First-principles data

Task: estimate the r²SCAN result for V3Ti2P3 (P63/mcm, no. 193).
Answer: net spin moment 0.00 μ_B/atom

Task: estimate the r2SCAN+rVV10 result for Bi25O24Cl27 (P1, no. 1).
Answer: net spin moment 0.00 μ_B/atom

Task: estimate the optB86b-vdW result for SiH2F2 (Fmm2, no. 42).
Answer: net spin moment 0.00 μ_B/atom

Task: estimate the PBE result for GaCoFe2 (P-43m, no. 215).
Answer: net spin moment 1.35 μ_B/atom
Experiment gives GaCoFe2 (L2_1, Fm-3m) a saturation moment per atom of 1.27 μB.

Q: What does r2SCAN+D4 give for LuCuSe2 (P2/m)?
A: The net spin moment is 0.00 μ_B/atom.

Q: What does r2SCAN+U give for W2Cl6F (P42/mmc)?
A: The net spin moment is 0.00 μ_B/atom.

Q: What does r²SCAN give for CuK3Te2O9 (Cmcm, no. 63)?
A: The net spin moment is 0.13 μ_B/atom.

Task: estimate the r²SCAN result for Mn3NiCu2O8 (R-3m, no. 166).
Answer: net spin moment 0.50 μ_B/atom
In the lab, CuNi0.5Mn1.5O4 (alloy, spinel) shows a saturation moment per atom of 0.45 μB (4.2 K).

Task: estimate the r2SCAN+rVV10 result for BiBr3 (Pnma).
Answer: net spin moment 0.00 μ_B/atom

Task: estimate the r2SCAN+rVV10 result for Th2Te5 (P42/nmc, no. 137).
Answer: net spin moment 0.00 μ_B/atom

Q: What does PBE give for chromium borate (Pnma, no. 62)?
A: The net spin moment is 0.00 μ_B/atom.

Q: What does r2SCAN+rVV10 give for TaCuAg2Se4 (P-42m, no. 111)?
A: The net spin moment is 0.00 μ_B/atom.